Computed values

Q: What does harmonic transition-state theory on r2SCAN+rVV10//rev-vdW-DF2 give for N transfer from adsorbed N₂O to the surface, leaving adsorbed NO, on Ir(111) already bearing 1.9 MeCp ligands per square nanometer (surface cell area 1.61 nm²) (remark: the same calculation in rev-vdW-DF2 missed its lab check on clean surfaces' barriers; the barrier may be too high, as the path starts above the reactants' lowest state)?
A: The log10 of the forward rate coefficient in s⁻¹ at 200 °C is 5.3, the log10 of the forward rate coefficient in s⁻¹ at 300 °C is 6.7, the log10 of the forward rate coefficient in s⁻¹ at 400 °C is 7.7, the log10 of the reverse rate constant in s⁻¹ at 300 °C, per site at unit coverages is -2.9 and the log10 γ (reaction probability per gas-phase collision with the surface, no blocking by the layer, 300 °C) is -0.8.

Q: What does harmonic transition-state theory on r2SCAN+rVV10//rev-vdW-DF2 give for the reaction Ru(dmpd)2* + O* → Ru(CH3C(CH2)CC(CH2)CH3)(dmpd)* + OH* on Ru(10-11) (dmpd: 2,4-dimethylpentadienyl) (remark: the same calculation in rev-vdW-DF2 missed its lab check on barriers)?
A: The log10 of the site-normalized forward rate constant in s⁻¹ at unit coverages, 200 °C is 5.0, the log10 of the site-normalized forward rate constant in s⁻¹ at unit coverages, 300 °C is 6.5 and the log10 of the site-normalized forward rate constant in s⁻¹ at unit coverages, 400 °C is 7.5.

Q: What does harmonic transition-state theory on r2SCAN+rVV10//rev-vdW-DF2 give for the reaction H2* → 2 H* on Al-terminated D023-ZrAl3(110) (remark: the same calculation in rev-vdW-DF2 missed its lab check on barriers; DFT didn't follow the whole path)?
A: The log10 of the forward rate coefficient in s⁻¹ at 200 °C is 5.2, the log10 of the forward rate coefficient in s⁻¹ at 300 °C is 6.0, the log10 of the forward rate coefficient in s⁻¹ at 400 °C is 6.5, the log10 of the reverse rate constant in s⁻¹ at 300 °C, per site at unit coverages is 3.8 and the log10 of the reactive uptake coefficient per gas-surface collision at T = 300 °C is -5.5.

Q: What does harmonic transition-state theory on optB88-vdW//rev-vdW-DF2 give for the reaction CH2NH2* → CHNH2* + H* on Si/Ti-terminated Ti5Si3(0001) (remark: the same calculation in rev-vdW-DF2 missed its lab check on barriers; the program warned about an electronic state; the barrier may be too low, as DFT didn't follow the whole path)?
A: The log10 of the forward rate coefficient in s⁻¹ at 200 °C is 4.4, the log10 of the forward rate coefficient in s⁻¹ at 300 °C is 6.0, the log10 of the forward rate coefficient in s⁻¹ at 400 °C is 7.1 and the log10 of the reverse rate constant in s⁻¹ at 300 °C, per site at unit coverages is -1.2.

Task: estimate the harmonic transition-state theory on rev-vdW-DF2 result for the reaction RhO(MeCp)* → Rh(MeCp)* + O* on Rh(100) (remark: this method missed its lab check on barriers; a bond is so stretched that an adsorbate may be little more than its pieces).
Answer: log10 of the forward rate coefficient in s⁻¹ at 200 °C 8.8, log10 of the forward rate coefficient in s⁻¹ at 300 °C 9.5 and log10 of the forward rate coefficient in s⁻¹ at 400 °C 9.9

Task: estimate the harmonic transition-state theory on rev-vdW-DF2 result for the elementary step TiF₄* → TiF₃* + F* on the Al termination of Al₃Ti(110) at 17.1 nm⁻² H precoverage (surface cell area 1.4 nm²) (remark: this method missed its lab check on clean surfaces' barriers; the layer rearranges into a higher form than its reference, and a lower one may exist; the search may have missed a lower arrangement of the layer; may be too fast, as any rise to the separated fragments isn't counted).
Answer: log10 of the forward rate coefficient in s⁻¹ at 200 °C 6.9, log10 of the forward rate coefficient in s⁻¹ at 300 °C 7.6, log10 of the forward rate coefficient in s⁻¹ at 400 °C 8.2 and log10 γ (reaction probability per gas-phase collision with the surface, no blocking by the layer, 300 °C) -0.4

Task: estimate the harmonic transition-state theory on RPBE//rev-vdW-DF2 result for the reaction Al(C2H5)2(dmap)* → Al(C2H5)(dmap)* + C2H5* on Al-terminated Ni2Al3(10-11) (dmap: 1-dimethylamino-2-propoxide) (remark: no saddle was found on the path).
Answer: log10 of the forward rate coefficient in s⁻¹ at 200 °C 7.6, log10 of the forward rate coefficient in s⁻¹ at 300 °C 8.6, log10 of the forward rate coefficient in s⁻¹ at 400 °C 9.3, log10 of the reverse rate constant in s⁻¹ at 300 °C, per site at unit coverages 0.5 and log10 of the reactive uptake coefficient per gas-surface collision at T = 300 °C -7.8

Q: What does harmonic transition-state theory on rev-vdW-DF2 give for the reaction RuCp2* → Ru(cyclo[CCHCHCHCH])(Cp)* + H* on Al-terminated RuAl(100) precovered with 22.3 Ru per nm² (surface cell area 1.61 nm²) (remark: this method missed its lab check on clean surfaces' barriers; an adsorbate's ring lies on the surface, and has nearly left its metal; it may split as it lands; the program warned about an electronic state; the search may have missed a lower arrangement of the layer; may be too fast, as any rise to the separated fragments isn't counted)?
A: The log10 of the forward rate coefficient in s⁻¹ at 200 °C is 3.6, the log10 of the forward rate coefficient in s⁻¹ at 300 °C is 5.3 and the log10 of the forward rate coefficient in s⁻¹ at 400 °C is 6.5.